Computed values

Within DFT-r2SCAN, Rb2In3 [I4/mmm] is found to have a net magnetic moment of 0.0 μB per atom.

Within r2SCAN+U, wolframite-type magnesium tungstate is found to have a net magnetic moment of 0.0 μB per atom.

Within DFT-HSE06, CaTeO3 [P21] is found to have a net magnetic moment of 0.0 μB per atom.

CaBeO2 [P3121] was studied in DFT-r2SCAN, where its net magnetic moment equals 0.0 μB per atom.

CdGeBi2 [I-42d] was studied in r2SCAN+rVV10, where its net magnetic moment equals 0.0 μB per atom.

Sc2MgHf [Pmm2] was studied in r2SCAN+rVV10 (remark: the magnetic order is undecided), where its net magnetic moment equals 0.1 μB per atom.

Sc2Ti2N3 [C2/m] was studied in DFT-PBEsol, where its net magnetic moment equals 0.0 μB per atom.

Within r2SCAN+rVV10, Sc2Mg [Cmcm] (remark: the magnetic order is undecided) is found to have a net magnetic moment of 0.3 μB per atom.

Within HSE06+D3, Ag2HgGeSe4 [I-42m] is found to have a net magnetic moment of 0.0 μB per atom.

Within r2SCAN+rVV10, Sr2Mg2Bi3 [C2/m] is found to have a net magnetic moment of 0.0 μB per atom.

RhTe2 [Pa-3] was studied in DFT-r2SCAN, where its net magnetic moment equals 0.0 μB per atom.

Ni3Pt4 [R3] was studied in DFT-r2SCAN, where its net magnetic moment equals 0.6 μB per atom.

ordered HgTe0.8Se0.2 [R3m] was studied in DFT-r2SCAN, where its net magnetic moment equals 0.0 μB per atom.

Within DFT-r2SCAN, S8O [Pca21] is found to have a net magnetic moment of 0.0 μB per atom.

TiFeCoGe [F-43m] was studied in DFT-r2SCAN, where its net magnetic moment equals 0.0 μB per atom.

Within r2SCAN+rVV10, Hf4ZnGa10Al [P4mm] is found to have a net magnetic moment of 0.0 μB per atom.

Within DFT-r2SCAN, Sc4TaRu5 [P4/mmm] is found to have a net magnetic moment of 0.0 μB per atom.

SrAlSnH [P3m1] was studied in r2SCAN+rVV10, where its net magnetic moment equals 0.0 μB per atom.

GdO(NO3) (gadolinium oxynitrate) [Cmme] was studied in r2SCAN+rVV10, where its net magnetic moment equals 0.0 μB per atom.

Within r2SCAN+rVV10, ScCd3 [P63/mmc] is found to have a net magnetic moment of 0.0 μB per atom.

BaLaGaO4 [P2_12_12_1] was studied in r2SCAN+rVV10, where its net magnetic moment equals 0.0 μB per atom.

Within r2SCANh, Ba8TaNb15O48 [Cm] is found to have a net magnetic moment of 0.0 μB per atom.

Within DFT-r2SCAN, Hf2TcGa2 [P4/mbm] is found to have a net magnetic moment of 0.0 μB per atom.

Within r2SCAN+rVV10, C2O2N2Br2 [P2_12_12_1] is found to have a net magnetic moment of 0.0 μB per atom.

LiSr2Ge2 [P4/mbm] was studied in DFT-r2SCAN (remark: the magnetic order is undecided), where its net magnetic moment equals 0.1 μB per atom.

Dy3Se4 [I-43d] was studied in r2SCAN+rVV10 (remark: 4f moments left out), where its net magnetic moment equals 0.0 μB per atom.

Within DFT-HSE06, CuIn2S3I [P1] is found to have a net magnetic moment of 0.0 μB per atom.

TiCo2Be [Fm-3m] was studied in DFT-r2SCAN, where its net magnetic moment equals 0.0 μB per atom.

Sc3MgIr4 [R-3m] was studied in DFT-r2SCAN, where its net magnetic moment equals 0.0 μB per atom.

ordered AlTe0.5S2.5 [P1] was studied in r2SCAN+rVV10, where its net magnetic moment equals 0.0 μB per atom.

Within DFT-HSE06, Y3ScO6 [Ia-3] is found to have a net magnetic moment of 0.0 μB per atom.

Within DFT-r2SCAN, AgCuIn2Sn2S8 [Imm2] is found to have a net magnetic moment of 0.0 μB per atom.